Calculated properties

Formula, Case, Method, Remark, Result
bimolecular gas-phase addition step H2S + WO2Cl2 → WO(OH)(SH)Cl2, -, ωB97X-D3(BJ), -, entropy change from separated reactants to the transition state on the singlet potential energy surface at 298 K and 1 bar -152.6 J/(mol K); ZPVE term in the enthalpy barrier for the singlet channel with respect to infinitely separated reactants -0.2 kJ mol⁻¹
the gas-phase protolysis TaCl4I + HI → TaCl3I2 + HCl, -, ωB97X-D3(BJ), -, entropy change from separated reactants to the transition state on the singlet potential energy surface at 298 K and 1 bar -153.5 J/(mol K); ZPVE term in the enthalpy barrier for the singlet channel with respect to infinitely separated reactants -2.7 kJ mol⁻¹
gas-phase protolysis Hf(N(CH3)2)3Cp + N2H4 → Hf(N(CH3)2)3(NH2NH) + CpH, -, ωB97X-D3(BJ), -, entropy change from separated reactants to the transition state on the singlet potential energy surface at 298 K and 1 bar -178.2 J/(mol K); ZPVE term in the enthalpy barrier for the singlet channel with respect to infinitely separated reactants -11.7 kJ mol⁻¹
gas-phase reaction BF(CH3)2 + HF → BF2CH3 + CH4, -, ωB97X-D3(BJ), -, entropy change from separated reactants to the transition state on the singlet potential energy surface at 298 K and 1 bar -143.5 J/(mol K); ZPVE term in the enthalpy barrier for the singlet channel with respect to infinitely separated reactants 1.5 kJ mol⁻¹
gas-phase reaction MoCl4F + HF → MoCl3F2 + HCl, -, ωB97X-D3(BJ), -, "molar activation entropy from infinitely separated reactants along the doublet reaction path at 1 bar and 298 K -142.0 J/(mol K); ΔZPE‡ (doublet, relative to separated reactants) -3.3 kJ mol⁻¹"
gas-phase reaction SiCl3F + HF → SiCl2F2 + HCl, -, ωB97X-D3(BJ), -, entropy change from separated reactants to the transition state on the singlet potential energy surface at 298 K and 1 bar -137.2 J/(mol K); ZPVE term in the enthalpy barrier for the singlet channel with respect to infinitely separated reactants 1.5 kJ mol⁻¹
gas-phase oxidative addition MoHCp(CO)2 + SiH2Cl2 → MoH(SiH2Cl)CpCl(CO)2, -, ωB97X-D3(BJ), -, entropy change from separated reactants to the transition state on the singlet potential energy surface at 298 K and 1 bar -190.1 J/(mol K); ZPVE term in the enthalpy barrier for the singlet channel with respect to infinitely separated reactants 6.5 kJ mol⁻¹
gas-phase reaction Rh(CH2CHCH2)(CO)2 + HBr → RhBr(CO)2 + CH3CHCH2, -, ωB97X-D3(BJ), -, entropy change from separated reactants to the transition state on the singlet potential energy surface at 298 K and 1 bar -146.6 J/(mol K); ZPVE term in the enthalpy barrier for the singlet channel with respect to infinitely separated reactants 2.3 kJ mol⁻¹
gas-phase reaction Rh(hfac)(CO) + H2O → RhH(hfac)(OH)(CO), hfac: hexafluoroacetylacetonate, ωB97X-D3(BJ), -, entropy change from separated reactants to the transition state on the singlet potential energy surface at 298 K and 1 bar -154.1 J/(mol K); ZPVE term in the enthalpy barrier for the singlet channel with respect to infinitely separated reactants 0.3 kJ mol⁻¹
ligand-exchange pathway from MoI4 + SiH(CH3)3 to MoHI3 + SiI(CH3)3 in the gas phase, -, ωB97X-D3(BJ), -, S(TS) − S(separated reactants) at 298 K and 1 bar on the triplet path -168.9 J/(mol K); zero-point correction to the triplet barrier height measured from the separated reactants 3.4 kJ mol⁻¹
gas-phase protolysis Cu(P(CH3)3)Cp + HI → Cu(P(CH3)3)I + CpH, -, ωB97X-D3(BJ), -, entropy change from separated reactants to the transition state on the singlet potential energy surface at 298 K and 1 bar -154.5 J/(mol K); ZPVE term in the enthalpy barrier for the singlet channel with respect to infinitely separated reactants 1.5 kJ mol⁻¹
gas-phase silylation Cu(iPr-amd) + SiH2Cl2 → Cu(SiHCl2) + HiPr-amd, "HiPr-amd: N,N'-diisopropylacetamidine, iPr-amd: N,N'-diisopropylacetamidinate", ωB97X-D3(BJ), -, entropy change from separated reactants to the transition state on the singlet potential energy surface at 298 K and 1 bar -181.7 J/(mol K); ZPVE term in the enthalpy barrier for the singlet channel with respect to infinitely separated reactants -2.9 kJ mol⁻¹
silylation channel of the gas-phase VCl4 + SiHCl3 reaction leading to V(SiCl3)Cl3 + HCl, -, ωB97X-D3(BJ), spin-contaminated, "molar activation entropy from infinitely separated reactants along the doublet reaction path at 1 bar and 298 K -151.2 J/(mol K); ΔZPE‡ (doublet, relative to separated reactants) -8.7 kJ mol⁻¹"
gas-phase reaction of CpMo(CO)2(allyl) with SiH2Cl2 to give CpMo(CO)2H and SiHCl2CH2CHCH2, -, ωB97X-D3(BJ), -, entropy change from separated reactants to the transition state on the singlet potential energy surface at 298 K and 1 bar -187.7 J/(mol K); ZPVE term in the enthalpy barrier for the singlet channel with respect to infinitely separated reactants 2.2 kJ mol⁻¹
the gas-phase protolysis Si(CH3)4 + N2H4 → Si(CH3)3(NHNH2) + CH4, -, ωB97X-D3(BJ), -, entropy change from separated reactants to the transition state on the singlet potential energy surface at 298 K and 1 bar -148.0 J/(mol K); ZPVE term in the enthalpy barrier for the singlet channel with respect to infinitely separated reactants -3.8 kJ mol⁻¹
gas-phase reaction RuOF4 + HBr → RuOBrF3 + HF, -, ωB97X-D3(BJ), -, entropy change from separated reactants to the transition state on the singlet potential energy surface at 298 K and 1 bar -140.6 J/(mol K); ZPVE term in the enthalpy barrier for the singlet channel with respect to infinitely separated reactants 0.3 kJ mol⁻¹
gas-phase protolysis TiH(CH3)Cp2 + H2 → TiH2Cp2 + CH4, -, ωB97X-D3(BJ), -, entropy change from separated reactants to the transition state on the singlet potential energy surface at 298 K and 1 bar -148.4 J/(mol K); ZPVE term in the enthalpy barrier for the singlet channel with respect to infinitely separated reactants 21.7 kJ mol⁻¹
gas-phase reaction between Si(OCH3)4 and NH2 yielding Si(OCH2)(OCH3)3 and NH3 by abstraction, -, ωB97X-D3(BJ), -, "molar activation entropy from infinitely separated reactants along the doublet reaction path at 1 bar and 298 K -143.4 J/(mol K); ΔZPE‡ (doublet, relative to separated reactants) -0.6 kJ mol⁻¹"
gas-phase reaction between Al(CH3)2Cl and CF3 yielding Al(CH2)(CH3)Cl and CHF3 by abstraction, -, ωB97X-D3(BJ), -, "molar activation entropy from infinitely separated reactants along the doublet reaction path at 1 bar and 298 K -163.6 J/(mol K); ΔZPE‡ (doublet, relative to separated reactants) -9.1 kJ mol⁻¹"
the gas-phase protolysis SiF(OCH3)3 + HF → SiF2(OCH3)2 + CH3OH, -, ωB97X-D3(BJ), -, entropy change from separated reactants to the transition state on the singlet potential energy surface at 298 K and 1 bar -158.5 J/(mol K); ZPVE term in the enthalpy barrier for the singlet channel with respect to infinitely separated reactants 6.2 kJ mol⁻¹
gas-phase abstraction Ru(PhEt)(chd) + F → Ru(cyclo[C(CH2CH2)CHCHCHCHCH])(chd) + HF, "PhEt: ethylbenzene, chd: 1,3-cyclohexadiene", ωB97X-D3(BJ), -, "molar activation entropy from infinitely separated reactants along the doublet reaction path at 1 bar and 298 K -137.2 J/(mol K); ΔZPE‡ (doublet, relative to separated reactants) -10.6 kJ mol⁻¹"
ligand-exchange pathway from HfH2(CH3O)2 + SiH4 to HfH3(CH3O) + SiH3OCH3 in the gas phase, -, ωB97X-D3(BJ), -, entropy change from separated reactants to the transition state on the singlet potential energy surface at 298 K and 1 bar -166.2 J/(mol K); ZPVE term in the enthalpy barrier for the singlet channel with respect to infinitely separated reactants 11.0 kJ mol⁻¹
abstraction reaction Ta(CH3O)5 + H → Ta(CH3O)4(HCHO) + H2 in the gas phase, -, ωB97X-D3(BJ), -, "molar activation entropy from infinitely separated reactants along the doublet reaction path at 1 bar and 298 K -100.8 J/(mol K); ΔZPE‡ (doublet, relative to separated reactants) -6.1 kJ mol⁻¹"
gas-phase reaction Sn(CH3)(OH)3 + H2O → Sn(OH)4 + CH4, -, ωB97X-D3(BJ), -, entropy change from separated reactants to the transition state on the singlet potential energy surface at 298 K and 1 bar -165.8 J/(mol K); ZPVE term in the enthalpy barrier for the singlet channel with respect to infinitely separated reactants 0.3 kJ mol⁻¹
gas-phase ligand exchange SiH(N(CH3)2)3 + Al(CH3)3 → SiH(CH3)(N(CH3)2)2 + Al(N(CH3)2)(CH3)2, -, ωB97X-D3(BJ), -, entropy change from separated reactants to the transition state on the singlet potential energy surface at 298 K and 1 bar -210.4 J/(mol K); ZPVE term in the enthalpy barrier for the singlet channel with respect to infinitely separated reactants 14.1 kJ mol⁻¹
silylation channel of the gas-phase ZrF4 + SiH2Cl2 reaction leading to Zr(SiHCl2)F3 + HF, -, ωB97X-D3(BJ), -, entropy change from separated reactants to the transition state on the singlet potential energy surface at 298 K and 1 bar -149.5 J/(mol K); ZPVE term in the enthalpy barrier for the singlet channel with respect to infinitely separated reactants -0.9 kJ mol⁻¹
ligand-exchange pathway from SiCl(CH2CH3)2(CH3) + Zn(C2H5)2 to SiCl(CH2CH3)3 + Zn(C2H5)(CH3) in the gas phase, -, ωB97X-D3(BJ), -, entropy change from separated reactants to the transition state on the singlet potential energy surface at 298 K and 1 bar -225.6 J/(mol K); ZPVE term in the enthalpy barrier for the singlet channel with respect to infinitely separated reactants 7.2 kJ mol⁻¹
insertion RhH(CO)4(g) + GeH2(g) → Rh(GeH3)(CO)4(g), -, ωB97X-D3(BJ), -, entropy change from separated reactants to the transition state on the singlet potential energy surface at 298 K and 1 bar -150.5 J/(mol K); ZPVE term in the enthalpy barrier for the singlet channel with respect to infinitely separated reactants 6.2 kJ mol⁻¹
gas-phase ligand exchange Ti(N(CH3)2)4 + Al(CH3)2Cl → Ti(N(CH3)2)3Cl + Al(N(CH3)2)(CH3)2, -, ωB97X-D3(BJ), -, entropy change from separated reactants to the transition state on the singlet potential energy surface at 298 K and 1 bar -221.4 J/(mol K); ZPVE term in the enthalpy barrier for the singlet channel with respect to infinitely separated reactants 10.8 kJ mol⁻¹
vapor-phase addition of NH3 to the tungsten complex W((CH3)3CN)2(N(CH3)2)2 to form W((CH3)3CNH)((CH3)3CN)(N(CH3)2)2(NH2), -, ωB97X-D3(BJ), -, entropy change from separated reactants to the transition state on the singlet potential energy surface at 298 K and 1 bar -184.6 J/(mol K); ZPVE term in the enthalpy barrier for the singlet channel with respect to infinitely separated reactants 1.4 kJ mol⁻¹
the gas-phase protolysis Si(OCH3)4 + CH3CH2OH → Si(OCH2CH3)(OCH3)3 + CH3OH, -, ωB97X-D3(BJ), -, entropy change from separated reactants to the transition state on the singlet potential energy surface at 298 K and 1 bar -202.7 J/(mol K); ZPVE term in the enthalpy barrier for the singlet channel with respect to infinitely separated reactants 0.2 kJ mol⁻¹
AlH(CH3)2(g) + (CH3)2NNH2(g) → AlH(CH3N(CH3)NH)(CH3)(g) + CH4(g), -, ωB97X-D3(BJ), -, entropy change from separated reactants to the transition state on the singlet potential energy surface at 298 K and 1 bar -187.0 J/(mol K); ZPVE term in the enthalpy barrier for the singlet channel with respect to infinitely separated reactants -3.2 kJ mol⁻¹